At the r2SCAN meta-GGA level, O18Pb2SnSr3Ti6 [Amm2] shows a formation enthalpy of -2.98 eV per atom.
According to r2SCAN meta-GGA, BeLi [Fd-3m] has a formation enthalpy of 0.24 eV per atom.